crystal  symmetry  case  functional  remark  result
antifluorite Na2O  -  -  DFT-r2SCAN  -  total magnetic moment per atom 0.00 μB per atom
MnFe2Ge2 (manganese iron germanide)  Pmma, No. 51  -  DFT-r2SCAN  -  max. atomic moment 3.51 Bohr magnetons; magnetic polarization J 0.00 T; absolute spin polarisation at the Fermi level 0.00 %; magnetic energy difference ΔE = E_other − EFM (lowest-energy other order) -28 meV per magnetic atom
Zn8CrSn3O2N10 (010) surface  Pc, No. 7  ISPIN = 1  DFT-r2SCAN  -  surface energy 0.89 J/m^2
CsSbTeSe3  P-1, No. 2  -  DFT-HSE06  -  calculated smallest direct gap 1.67 eV; calculated band gap with SOC 1.47 eV
V2WO8 (vanadium tungsten oxide)  P21/c, No. 14  -  r2SCAN+U  -  formation enthalpy -2.23 eV per atom
Ag2BeSiTe4  I-4, No. 82  -  r2SCAN+rVV10  -  density 5.74 g/cm³; E_hull (compound itself excluded from the hull) 4 meV per atom; atomization energy per atom 3.31 eV per atom
Ag2BeSiO4  I-4, No. 82  -  DFT-HSE06  -  m*_DOS,e (HSE06) 0.43 m_0; HSE06 Fermi surface complexity factor for electrons 1; minimum eigenvalue of the electron effective mass tensor at the HSE06 level 0.41 m_0; effective mass m* of electrons along the axis of largest mass from the HSE06 hybrid functional 0.48 m_0; assured HSE06 conduction-band complexity factor 1; assured m*_DOS,e (HSE06) 0.43 m_0
intermetallic Ni2Cu5Be  P4/mmm, No. 123  spin-orbit: if heavy  phonons alone in r2SCAN, at 300 K  -  resistivity due to electron-phonon scattering at 300 K 3.25 uOhm cm; electron mean free path λ at 300 K (r2SCAN, with any SOC correction) 25.1 nm
W3O6(P2O7)  Amm2, No. 38  -  r2SCAN+rVV10  -  formation enthalpy -2.31 eV per atom
Mg4VO5  I4/mmm  temperature: 300  Boltzmann equation in the hybrid HSE06  without scattering by spins  κl,avg (HSE06, T = 300 K) 30.5 W m-1 K-1; min. principal κL (300 K, BTE, HSE06) 22.73 W m-1 K-1; ratio of maximum to minimum directional lattice thermal conductivity at 300 K from the Boltzmann transport equation with HSE06 1.51
SbSiSe3  R-3, No. 148  -  Meep, on r2SCAN with the gap of HSE06  -  365 nm extinction ratio as a wire-grid polarizer 52.5 dB; pass-axis transmittance of the wire grid at 365 nm 57 %
Cs2CuVO4 (cesium copper vanadium oxide)  P21/m, No. 11  temperature: 300  Boltzmann equation in PET-MAD, on a structure that the potential relaxed and DFT didn't  -  average fractional linewidth Γ/ω at T = 300 K from the phonon BTE with an ML potential 19.06 %
LaAlO (lanthanum aluminum oxide)  P4/nmm, No. 129  -  DFT-r2SCAN  -  total magnetic moment per atom 0.00 μB per atom
ScGeO  P4/nmm, No. 129  spin-orbit: if heavy  DFT-r2SCAN  -  line resistivity at 8 nm linewidth and 300 K (square cross-section, r2SCAN with any spin-orbit coupling correction) 18.5 uOhm cm
Zr6Ta2O17 (zirconium tantalum oxide)  Ima2, No. 46  -  DFT-r2SCAN  -  calculated band gap 3.19 eV
intermetallic K2TlBi3  P-3m1, No. 164  -  r2SCAN+rVV10  -  B0 20 GPa
YWB4  Pbam  -  r2SCAN+rVV10  -  formation enthalpy -0.65 eV per atom
Ca5Fe2N4 (calcium iron nitride)  P4/ncc, No. 130  temperature: 300  Boltzmann equation in r2SCAN  -  average frequency-normalised phonon broadening at 300 K at the r2SCAN level 2.5 %; r2SCAN coherence fraction κC/(κP + κC) at 300 K 14 %
Al2GeV2O10  Cmcm  -  r2SCAN+U  -  density 4.00 g/cm³; E_hull (compound itself excluded from the hull) 71 meV per atom
Mg2TiO3  R-3m  -  DFT-r2SCAN  -  calculated band gap 0.60 eV
TiZn2In  P4/mmm  -  DFT-r2SCAN  -  total magnetic moment per atom 0.00 μB per atom
intermetallic Au2Hg  Immm, No. 71  -  r2SCAN+rVV10, from the Fermi surface  -  average plasma frequency 9.24 eV
PtHfO4 (platinum hafnium oxide)  Cmmm, No. 65  (010) slab  DFT-r2SCAN  -  surface energy 1.17 J/m^2
HfGeTe4  Pmn21, No. 31  -  rev-vdW-DF2  -  formation enthalpy -0.43 eV per atom
WAsS2  P3, No. 143  -  r2SCAN+rVV10  -  total magnetic moment per atom 0.00 μB per atom
SnTa2O6  C2/c  -  HSEsol  -  formation enthalpy -2.65 eV per atom
PbCdTe2 (lead cadmium telluride)  I-42d, No. 122  -  DFT-r2SCAN  -  atomic volume 41.3 A^3/atom
BaNiO2 (barium nickel oxide)  Cmcm, No. 63  (111) slab, ISPIN = 1  r2SCAN+U  -  surface energy 1.13 J/m^2
intermetallic HfMnFe2Co4  I4/mmm, No. 139  -  DFT-r2SCAN  -  formation enthalpy -0.26 eV per atom
K5InSe4 (potassium indium selenide)  P21/c, No. 14  -  r2SCAN+rVV10  -  atomic volume 33.3 A^3/atom
LaWB4 (lanthanum tungsten boride)  Pbam, No. 55  (110) slab  DFT-PBEsol  -  surface energy 2.28 J/m^2
Bi2Ti2O7  P41212  (103) surface  DFT-r2SCAN  -  surface energy 0.84 J/m^2